Simulation summary

Compound; Space group; Case; Method; Result
brookite TiO2; Pbca, No. 61; +2.25% shear strain between [100] and [001]; CHGNet 0.3.0 (machine-learned potential); "E_strain 1.098 meV/atom; shear stress σ_s 1.421 GPa"
lithium yttrium telluride (LiYTe2); P4/mmm, No. 123; -; vdW-DF-cx; "density of states within about 0.2 eV of the Fermi energy 0.229 states/eV per atom; Fermi velocity averaged over the Fermi surface 2.908 10⁵ m/s; G_VRH 27.10 GPa; E_VRH 69.17 GPa; elastic stiffness constant C11 77.39 GPa; elastic stiffness constant C12 45.18 GPa"